According to LAK, Cd$_4$Se$_2$STe in No. 8 (remark: doubtful: it includes the strain energy of another functional's geometry) has a formation energy per atom of -0.77 eV/atom.

At the r²SCAN+D3(BJ) level, PdP$_2$S$_6$ in No. 5 shows a formation energy per atom of -0.32 eV/atom.

According to OFR2, ZrRhGe in No. 62 (remark: doubtful: it includes the strain energy of another functional's geometry) has a formation energy per atom of -0.96 eV/atom.

According to PET-MAD-S 1.6 (machine-learned potential), HfTi3Al2 in P-3m1 has a formation energy per atom of -0.36 eV/atom.

At the HSE level, Ca$_2$MgAsBi in No. 36 shows a formation energy per atom of -1.02 eV/atom.

At the rVV10 level, Bi3Sb3S2Te7 in P1 shows a formation energy per atom of -0.20 eV/atom.

At the PET-MAD-S 1.6 (machine-learned potential) level, RhPtCu4 in P4/mmm shows a formation energy per atom of -0.02 eV/atom.

At the GGA-PBEsol level, V7Pt in I4/mmm shows a formation energy per atom of -0.25 eV/atom.

According to r²SCAN+rVV10, Sr$_4$Mg$_3$Zn$_2$ in No. 12 has a formation energy per atom of -0.09 eV/atom.

According to r²SCAN, Zr$_4$WGe$_3$ in No. 140 has a formation energy per atom of -0.72 eV/atom.

At the r²SCAN level, Pb2SSe in I41/amd shows a formation energy per atom of -0.68 eV/atom.

At the GGA-PBEsol level, Sc$_8$ZnCuSe$_2$S$_4$ in No. 12 shows a formation energy per atom of -1.45 eV/atom.